{"formula": "MgZnSe₂", "sg": "P4̄m2, tetragonal", "case": "hafnium dopant on a zinc site, atomically ordered alloy", "xc": "r2SCAN+rVV10", "Bader charge of the Hf atom in charge state +2 [e]": 2.07, "Bader charge of the Hf atom in charge state +1 [e]": 1.78, "Bader charge of the Hf atom in charge state 0 [e]": 1.91}
{"formula": "polar orthorhombic (Pca21) Hf0.5Zr0.5O2 with Sn on 6.25% of the cation sites", "case": "(111) film at 0% biaxial strain, one quasi-random Hf15Zr15Sn2O64 cell, uniform polarization reversal through the tetragonal structure", "xc": "r2SCAN+rVV10", "saddle-point volume per cation site [Å^3]": 33.58, "calculated energy band gap (at the transition state) [eV]": 4.56}
{"formula": "hydrogen-passivated Si(100)-2×1 surface with one hydrogen atom on each dimer atom", "case": "etch step (*Si)2(*SiH)Si• + XeF2(g) → (*Si)2(*SiH)SiF + XeF(g) (the dangling bond taking F from XeF2), simulation box with 1.18 nm² in-plane area", "xc": "r2SCAN+rVV10", "remark": "its k-points omit Γ, so the gap may be too wide", "pre-reaction highest occupied energy level of the slab with respect to vacuum [eV]": -5.10, "E_LUMO − E_vac of the slab before reaction [eV]": -3.97}
{"formula": "intermediate in the gas-phase ligand-exchange reaction TiHCl₃ + BH₃ → TiH₂Cl₂ + BH₂Cl", "case": "in the singlet state, with the new bonds and those yet to be cleaved", "xc": "ωB97X-D3(BJ)", "S_rel (298 K, 1 bar, separated reactants as zero) [J/(mol K)]": -151.2, "Ti–B bond length (additional bond between the reactants) [angstrom]": 2.22, "Mayer bond order of the additional Ti–B bond between the two reactants": 0.45, "Ti–H bond length (additional bond between the reactants) [angstrom]": 1.99, "Mayer bond order of the additional Ti–H bond between the two reactants": 0.24, "Hirshfeld group charge Q of the atoms originating from the first reactant [e]": 0.07}
{"formula": "Cu diffusion along the coherent interface of Al(111) with Ti-terminated TiN(111)", "case": "1:1 coincidence cell, rotation angle 0°, TiN strained by -5.6% and -5.6%", "xc": "PBEsol", "remark": "the same calculation in r2SCAN missed its lab check; an idealized interface", "Ea along [1̄01], with any defect formation energy included [eV]": 1.28, "Ea along [12̄1], with any defect formation energy included [eV]": 1.28, "activation energy in the easiest direction minus the bulk value [eV]": -0.05, "Qgb − Qv + E_seg (minimum over directions, E_seg < 0 for segregation) [eV]": -0.03}
{"formula": "otherwise H-terminated diamond(001)-(2×1) surface", "case": "reaction C2H5* → H* + C2H4(g) (β-hydride elimination; the group's β H atom goes to the C atom that bore the alkyl) at the two atoms of one dimer (C-C2H5 and C-H), slab model with a 1.01 nm² lateral cell", "xc": "ωB97M-V//r2SCAN+rVV10", "remark": "not checked against measurements", "ΔE_rxn (separated products) [eV]": 1.05}
{"formula": "gas-phase dissociative ionization e⁻ + Ta(CH2SiMe3)Cl4 → TaCl4⁺ + CH2SiMe3 + 2 e⁻", "xc": "B2GP-PLYP-D3(BJ)//ωB97X-D3(BJ)", "remark": "not checked against measurements", "thermochemical reaction threshold ΔE(0 K) [eV]": 9.79}
{"formula": "Si(CH₂SiH₃)(OH)₂–NHSiH₃ + H2O (aqueous Si–N cleavage assisted by NH₃, SiCN cluster model)", "case": "3 additional explicit H₂O, etchant at 1 mol L⁻¹, associative reaction path", "xc": "PBE0-D3(BJ)/SMD//B3LYP-D4", "remark": "this method missed its lab check; ωB97M-V's Si-N barriers are far below those from measured etch rates", "maximum Gibbs energy rise from the reactants or any minimum to a later transition state at 25 °C [kJ mol⁻¹]": 67.8, "log10 of the pseudo-first-order Eyring rate constant per bond in s⁻¹ at 25 °C and 1 mol/L etchant": 0.9}
{"formula": "orthorhombic antipolar HfO₂ (space group No. 61, Pbca) containing gadolinium on 6.25% of its cation sites and charge-balancing oxygen vacancies on 1.56% of its O sites", "case": "coherent with the (001) plane of the polar phase at +1% biaxial strain, in its own most stable orientation, one SQS supercell (Hf₃₀Gd₂O₆₃)", "xc": "HSE06 on r2SCAN+rVV10 geometries", "remark": "not checked against measurements; 4f levels left out", "calculated energy band gap (counting any defect levels) [eV]": 5.55}
{"formula": "outward diffusion of C at the Si/Ti-terminated C54-TiSi2(131) surface", "case": "axes a < b < c, 1.4 C atoms/nm², from its most stable site 2.15 to 4.3 Å deep to that up to 2.15 Å deep", "xc": "RPBE + harmonic transition-state theory on rescaled rev-vdW-DF2 geometries and vibrations", "remark": "not checked against measurements", "log₁₀ rate constant (s⁻¹) at 200 °C": 7.1, "log₁₀ rate constant (s⁻¹) at 300 °C": 8.1, "log₁₀ rate constant (s⁻¹) at 400 °C": 8.9}
{"formula": "AlH(CH₃)₂(ad) → Al(CH₃)₂(ad) + H(ad) on NiAl(110) (Al/Ni-terminated) with dmap precoverage 2.4 nm⁻²", "case": "1.64 nm² cell, dmap: 1-dimethylamino-2-propoxide", "xc": "optB88-vdW//rev-vdW-DF2", "remark": "the same calculation in rev-vdW-DF2 missed its lab check on clean surfaces' barriers; the layer rearranges into a higher form than its reference, and a lower one may exist; the layer rearranges into a lower form than its reference; the layer has a lower arrangement that the search missed; only an estimate, as no saddle converged; the top lies below the separated reactants or products", "transition-state energy relative to the separately adsorbed products [eV]": -0.05}
{"formula": "intermediate in the aqueous cleavage of the Si-O bond of Si(OSiH3)3-OH (a cluster model of SiO2) by water (helped by acetic acid)", "case": "3 further explicit waters, etchant at 1 mol/L, associative path; at this point: adduct", "xc": "B3LYP-D4/C-PCM", "length of the Si–O bond to the leaving group [angstrom]": 1.679}
{"formula": "amorphous Ga-Zn oxide (Ga:Zn = 1:2)", "case": "metal with the most spin at an O vacancy holding one H (charge 0; with one electron trapped on metals)", "xc": "r2SCAN", "remark": "not checked against measurements; a learned potential made the glass; this method's Ga and In couplings were 30 to 70% too small in two measured radicals; the isotropic part lacks core polarization; such forms are almost never the stable ones; most sites may ionize in a larger cell", "mean isotropic ⁶⁹Ga hyperfine coupling constant over 16 sites where that is Ga [MHz]": 2201, "isotropic ⁶⁹Ga hyperfine coupling, lowest of 16 sites where that is Ga [MHz]": 1049, "maximum isotropic hyperfine coupling constant of ⁶⁹Ga over 16 sites where that is Ga [MHz]": 3187, "spread (1σ) of the ⁶⁹Ga Fermi contact coupling constant over 16 sites where that is Ga [MHz]": 648}
{"formula": "a shorted capacitor of polar (Pca21) Hf0.5Zr0.5O2 (111) between Ir(111) electrodes", "case": "6 cation planes thick, ordered alloy, fcc Ir strained to fit the film, abrupt single-domain model, polarization counted from cubic fluorite, with 1/2 F added for each outermost cation at its top interface, polarized away from the top interface, at the interface that the polarization points toward", "xc": "r2SCAN+rVV10", "remark": "not checked against measurements", "areal density of Hf(film)–Ir(electrode) contacts [per nm²]": 13.3, "smallest interatomic separation between film-side Hf and electrode-side Ir [angstrom]": 2.96, "mean contact distance d(Hf_film–Ir_electrode) [angstrom]": 3.29}
{"formula": "Ti₂AlC", "sg": "P6₃/mmc, hexagonal", "case": "vacancy-assisted calcium migration, replacing aluminum, with an aluminum-site vacancy as its partner", "xc": "r2SCAN", "remark": "this method missed its lab check; a structure wasn't relaxed in its final electronic state", "activation energy of diffusion at a fixed vacancy concentration [eV]": 0.83}
{"formula": "S grain-boundary diffusion in bcc Mo, Σ9 (114)/[11̄0] symmetric tilt boundary", "xc": "RPBE", "remark": "the same calculation in r2SCAN missed its lab check", "Ea along [11̄0], with any defect formation energy included [eV]": 1.21}
{"formula": "a-InZnO (In:Zn = 5:1)", "case": "O atom (bonded to 3 In and 1 Zn; 2.47 Å from the defect) at an O vacancy holding one H (charge -1; as H on metal; the missing O was bonded to 3 In; nearest metals In at 1.7 Å, In at 1.9 Å, In at 2.3 Å, Zn at 3.0 Å and In at 3.8 Å)", "xc": "LAK on r2SCAN geometries", "remark": "such values missed their lab check; a learned potential made the glass; it may ionize in a larger cell; metals trap two of the electrons, and in HSE06 such forms are almost never as stable as charge +1", "C_Q(¹⁷O) [MHz]": 2.00}
{"formula": "V_N–2F complex near the Al₂O₃/Al₀.₂₅Ga₀.₇₅N(0001) interface", "case": "distance from interface 1 1.5 Å, within Al₀.₂₅Ga₀.₇₅N, (0001) Ga-face in contact with Al₂O₃", "xc": "HSE06", "remark": "one site in one model; the defect moves or rebonds away from this site; a lower state of another sort isn't counted; includes a wider rearrangement of the stack; not checked against measurements", "binding energy (positive if bound) relative to 2 separate atoms of interstitial F 5.1 Å into the Al0.25Ga0.75N (Fermi level at the VBM of Al0.25Ga0.75N) [eV]": 7.61}
{"formula": "anatase TiO2 with 4 P for Ti and 1 Ti vacancy in 12 formula units", "case": "lowest arrangement found, stress-free, space group P1, the ideal anatase cell's axes a ≤ b", "xc": "PBEsol on r2SCAN+rVV10 geometries", "remark": "not checked against measurements; the anatase cell is partly reconstructed", "average BEC of O along a [e]": -2.41, "average Z*bb(O) [e]": -2.35, "site-averaged BEC of O along c [e]": -2.23}
{"formula": "vacant O site near the boundary between non-crystalline La₂O₃ and non-crystalline HfO₂", "case": "0.5 Å from interface 1 in a-HfO₂, coordinated by 2 Hf and 2 La", "xc": "HISS", "remark": "one site in one model; the same calculation in HSE06 missed its lab check", "defect level (+1/0) above EV of a-La₂O₃ [eV]": 4.17}
{"formula": "amorphous HfO2 with 6.7 OH per nm²", "case": "I atom (bonded to Hf of the surface; accepting an H bond from O) of reacted SiI4 (split into I3Si (on O) and I (on Hf)), coverage 0.84 per nm²", "xc": "r2SCAN ΔSCF on r2SCAN+rVV10 geometries", "remark": "not checked against measurements; one small patch, and a learned potential made the glass; other products may be lower", "ΔBE(I 3d5/2) vs. I bonded to Si in SiI₄(g) [eV]": -3.65, "initial-state term of ΔEB(I 3d5/2) relative to I attached to Si in SiI₄ gas [eV]": -2.51, "final-state contribution to the I 3d5/2 core-level shift relative to I bonded to Si in gas-phase SiI₄ [eV]": -1.14}
{"formula": "conversion of TiI₄* + Si* to TiI₃* + SiI* over Ti₅Si₃(0001) with a mixed Si–Ti termination", "xc": "rev-vdW-DF2", "remark": "this method missed its lab check; the program warned about an electronic state; only an estimate, as no saddle converged", "barrier height from the separately adsorbed reactants [eV]": 0.57}
{"formula": "surface reaction RuCl(ads) + H(ads) → Ru(ads) + HCl(ads) on RuAl(110), Al/Ru-terminated", "xc": "harmonic transition-state theory on r2SCAN+rVV10//rev-vdW-DF2", "remark": "the same calculation in rev-vdW-DF2 missed its lab check on barriers; the path's real top is probably higher; probably too high; only an estimate, as no saddle converged; the slab's lower magnetic state isn't used", "log10 of the forward reaction rate per site in s⁻¹ at unit coverages and 200 °C": -12.2, "log10 of the forward reaction rate per site in s⁻¹ at unit coverages and 300 °C": -7.5, "log10 of the forward reaction rate per site in s⁻¹ at unit coverages and 400 °C": -4.1, "lg(k_rev/s⁻¹) at 300 °C, site-normalised, unit coverages": 10.2}
{"formula": "mixed H/Br-terminated Ge(100)-(2×1), made from the one-H-per-dimer-atom surface by replacing 6.3 H per nm² with Br", "case": "periodic surface cell, 1.28 nm² in area", "xc": "r2SCAN+rVV10", "remark": "this method missed its lab check on level shifts", "VBM of the upper half of the slab vs. vacuum [eV]": -6.04, "LUMO level of the upper half of the slab relative to vacuum [eV]": -4.77}
{"formula": "the gas-phase ligand exchange MoO2Br2 + TiCl4 → MoO2BrCl + TiBrCl3", "xc": "r2SCAN-D4//ωB97X-D3(BJ)", "remark": "not checked against measurements", "molar reaction enthalpy ΔrH at T = 298 K [kJ mol⁻¹]": 3.7}
{"formula": "a-GaZnO (Ga:Zn = 5:1)", "case": "O atom (bonded to 3 Ga; 2.78 Å from the defect) at an O vacancy with one H 2.2 Å away (charge -1; as H on metal; the missing O was bonded to 2 Ga and 1 Zn; the metals nearest to the vacant site are Ga at 1.6 Å, Ga at 1.7 Å, Zn at 2.4 Å, Ga at 3.0 Å and Ga at 3.1 Å)", "xc": "HSE06 on r2SCAN geometries", "remark": "such values missed their lab check; a learned potential made the glass; metals trap two of the electrons", "C_Q(¹⁷O) [MHz]": 6.28}
{"formula": "AlN", "sg": "P6₃mc, hexagonal", "case": "(101̄0) cleavage through a layer of interstitial Fe, B4 structure, planar density of iron atoms 1.62/nm², equivalent to 1 in 4 primitive cells of the plane, zero net cell charge, atomic layers 1.79 Å apart at the cleavage plane, each half ending in Al and N", "xc": "r2SCAN", "remark": "on a k-mesh that may miss the band edges", "calculated Eg with the two halves rigidly pulled apart by 0.25 Å [eV]": 1.49, "calculated Eg with the two halves rigidly pulled apart by 0.45 Å [eV]": 1.30, "calculated Eg with the two halves rigidly pulled apart by 0.65 Å [eV]": 1.13, "calculated Eg with the two halves rigidly pulled apart by 0.9 Å [eV]": 0.94, "calculated Eg with the two halves rigidly pulled apart by 1.4 Å [eV]": 0.68, "calculated Eg with the two halves rigidly pulled apart by 2.2 Å [eV]": 0.35}
{"formula": "amorphous indium gallium zinc oxide with an atomic ratio of In:Ga:Zn = 1:2:1", "case": "O atom (neighbours Ga at 1.85 Å (which has 4 O), Ga at 1.87 Å (4 O), Zn at 1.92 Å (3 O); 2.66 Å from the defect) at an O vacancy holding one H (charge +1; as H on metal; the missing O was bonded to 2 In, 1 Ga and 1 Zn; nearest metals Zn at 2.0 Å, In at 2.2 Å, In at 2.3 Å, Ga at 2.5 Å and In at 3.3 Å)", "xc": "HSE06 on r2SCAN geometries", "remark": "such values missed their lab check; a learned potential made the glass", "C_Q(¹⁷O) [MHz]": 4.73, "EFG tensor asymmetry": 0.77}
{"formula": "cyclo[C(CH₃)(SiCl)CHCHCHCH]* → (MeCp)* + SiCl* on the Si-terminated HfSi(210) surface (axes b < c < a)", "xc": "rev-vdW-DF2", "remark": "this method missed its lab check; a lower path, on which other bonds change too, may exist", "ETS − EIS, with the adsorbed reactant as initial state [eV]": 0.64}
{"formula": "MgZn₇Se₈", "sg": "F4̄3m, cubic", "case": "germanium dopant on a magnesium site, atomically ordered alloy", "xc": "r2SCAN", "unpaired-spin count for q = +2": 0.0, "unpaired-spin count for q = +1": 1, "unpaired-spin count for q = 0": 0.0, "Ge site-projected magnetic moment inside the PAW augmentation sphere, defect charge +1 [Bohr magnetons]": 0.17}
{"formula": "inward diffusion of N at the Rh(100) surface", "case": "the most weakly bound atom of an adsorbed layer of 5.2 N atoms/nm² (3 per cell), with the others left on the surface, from its most stable site on the surface to that up to 2.15 Å deep", "xc": "RPBE + harmonic transition-state theory on rescaled rev-vdW-DF2 geometries and vibrations", "remark": "not checked against measurements", "log₁₀ rate constant (s⁻¹) at 200 °C": -2.1, "log₁₀ rate constant (s⁻¹) at 300 °C": 0.4, "log₁₀ rate constant (s⁻¹) at 400 °C": 2.2}
{"formula": "hydroxylated α-cristobalite SiO₂(101) (single silanols, 4.9 OH/nm²)", "case": "band of the bend of CH bonded to two C and Ru (mixed with the C-C stretch of CH3 bonded to C; C-C stretch of CH2 bonded to C and Ru; the higher in wavenumber of 2 such; one mode per cell) at the reacting site after the step O-H* + Ru(EtCp)(dmpd) → O-Ru(dmpd)* + EtCpH (dmpd = 2,4-dimethylpentadienyl), computational cell 1.6 nm² in area", "xc": "PBEsol", "remark": "not checked against measurements; the product may have lower forms", "absolute IR intensity A per cell (E-field perpendicular to the surface) [km/mol]": 0.0}